First-principles data

Task: estimate the r²SCAN result for a Zn atom (bonded to 4 O; 3.42 Å from the defect) at an O vacancy holding one H (charge -1; as H on metal; the missing O was bonded to 1 Ga and 3 Zn; nearest metals Zn at 1.7 Å, Ga at 1.8 Å, Zn at 2.1 Å, Zn at 2.1 Å and Ga at 3.4 Å) in amorphous mixed oxide of indium, gallium and zinc in the atomic proportions 1:3:6 (remark: such values missed their lab check; a learned potential made the glass; it may ionize in a larger cell; metals trap two of the electrons, and in HSE06 such forms are almost never as stable as charge +1).
Answer: ⁶⁷Zn quadrupole coupling C_Q (eQV_zz/h) -32.6 MHz and EFG asymmetry parameter η 0.56

Task: estimate the r²SCAN result for an O atom (bonded to 4 In; 3.13 Å from the defect) at an O vacancy with one H 2.2 Å away (charge -1; as H on metal; the missing O was bonded to 2 In and 1 Zn; the metals nearest to the vacant site are Zn at 1.7 Å, In at 1.7 Å, In at 1.9 Å, Zn at 3.1 Å and Zn at 3.5 Å) in amorphous In-Zn-O with In:Zn = 1:1 (remark: not checked against measurements; a learned potential made the glass; it may ionize in a larger cell; metals trap two of the electrons, and in HSE06 such forms are almost never as stable as charge +1; without the cell's charged background, about 0.2 eV higher per unit of positive charge; with the core hole its sign may differ).
Answer: ΔE$_B$(O 1s, initial state) with respect to the pristine-film O average -0.10 eV and O 1s binding energy shift in the initial-state approximation, relative to the same atom without the defect -0.15 eV

Q: What does GGA-PBEsol give for the band of the Si-O stretch of O bonded to Hf and Si (mixed with the Hf-O stretch of O bonded to Hf and Si; one mode per cell) at the reacting site after the step O-H* + HfCl4 → O-HfCl3* + HCl on α-quartz SiO$_2$(0001) with 9.7 geminal SiOH/nm² (supercell cross-section 1.4 nm²) (remark: the product may have lower forms)?
A: The mean length of the bonds involved in the stretch is 1.615 Å.

Q: What does optB88-vdW//rev-vdW-DF2 give for adsorbed Hf(NH$_3$)Br$_2$ on Hf/N-terminated HfN(100) (remark: the same calculation in rev-vdW-DF2 missed its lab check)?
A: The ΔE$_{form}$ (ref. Hf(s), HBr(g), NH$_3$(g), H$_2$(g)) is -5.59 eV.

Q: What does r2SCAN with a full core hole give for an O atom (neighbours In at 2.07 Å (which has 6 O), In at 2.09 Å (6 O), In at 2.19 Å (6 O)) in amorphous In-Ga-O with In:Ga = 3:1 (sample 8, generated by quenching, no defect introduced, smeared by 1 eV, energy axis anchored to the peak position measured for ZnO) (remark: not checked against measurements; a learned potential made the glass)?
A: The absolute height of the 1st of 4 peaks in the oxygen K-edge absorption spectrum is 0.83 Mb, the peak absorption cross section at the oxygen K edge (2nd peak out of 4) is 0.74 Mb, the photoabsorption cross-section σ at the 3rd of 4 O K-edge peaks is 0.41 Mb and the oxygen K-edge X-ray absorption cross section at peak 4 of 4 is 0.41 Mb.

Q: What does r2SCAN+rVV10 give for (0001)-oriented wurtzite Al$_{0.67}$Sc$_{0.33}$N between shorted (111)-oriented platinum electrodes (8 cation planes, ordered alloy, rarer cation in zigzag chains, fcc Pt strained to fit, abrupt single-domain slab, top electrode terminated by an Ti plane in place of its first Pt plane, P pointing toward the top interface) (remark: not checked against measurements; an electrode reconstructed)?
A: The zero-field surface-normal polarization of the local structure at mid-thickness (layered hexagonal P6₃/mmc phase taken as P = 0) is 100.5 μC/cm2, the electric displacement at the centre of the film is 98.0 μC/cm2 and the perpendicular strain ε$_⊥$ at the centre of the film, measured from bulk with the same in-plane lattice is -0.6 %.

Task: estimate the RPBE//r2SCAN+rVV10 result for the etch step (*C)SiF3 + HF(g) + H2O(g) → *CH + H2O(g) + SiF4(g) (HF breaking the last Si-C back bond, with H2O as the proton's relay; once the site has reacted with 2 HF) on H-covered 4H-SiC(0001) with one adatom bound to each topmost Si (supercell cross-section 0.98 nm²) (remark: not checked against measurements; may include the relief of strain in an etched pit; on the hexagonally stacked one of this polytype's two terraces).
Answer: energy of the separated products relative to the separated reactants -3.70 eV, reaction energy ΔE$_r$ (free reactants to adsorbed products, desorption excluded) -3.65 eV and product desorption energy (total for both gas molecules) -0.06 eV

Task: estimate the PBEsol on r2SCAN geometries result for Sb on C's site in TaC in Fm-3m (remark: not checked against measurements; may not be converged with the cell's size).
Answer: solution energy of Sb relative to bulk Sb and diamond 8.17 eV

Task: estimate the DD-PBE0 on HSE06 geometries result for a pair made of H at an interstitial site and a Si-on-Hf antisite defect in hafnon (HfSiO$_4$) (charge +2, spin 1/2, about C1 symmetry, nucleus: Hf with 8 O at 2.05 to 2.56 Å, 2.15 Å from the atom with the most spin).
Answer: site spin magnetisation (Voronoi-cell integration) -0.011 electrons

Q: What does LAK + Landauer transport give for Mo substituting for Ti at the (113) twin boundary in C54 TiSi2 (2.79 solute atoms per nm², with a the shortest axis and c the longest) (remark: the same calculation in r2SCAN missed its lab check on pure metals' clean boundaries; the solute hardly binds there; the solute's site lies off the boundary plane; may not be converged)?
A: The solute-induced increase in specific grain boundary resistance is 0.37 fΩ m², the area-specific resistance is 2.03 fΩ m², the average reflection probability R is 55.1 % and the area-normalized Landauer conductance is 0.2714 ×10¹⁵ S/m².

Q: What does rev-vdW-DF2 give for acac* on Al-terminated Ni$_2$Al$_3$(10$\bar{1}$1) (1.93 nm² cell, acac: acetylacetonate) (remark: not checked against measurements)?
A: The adlayer formation energy per adsorbate at 3.6 nm⁻², from CH$_4$(g), H$_2$O(g) and H$_2$(g) is 2.72 eV.

Q: What does r²SCAN give for Sb-substituted AlN in the rocksalt structure (Sb cation-site fraction 8.33%) (fully relaxed Al$_{44}$Sb$_4$N$_{48}$ supercell, one special quasi-random structure) (remark: the same calculation in r2SCAN+rVV10 missed its lab check)?
A: The ΔE vs. wurtzite (B4) is 484.1 meV per formula unit.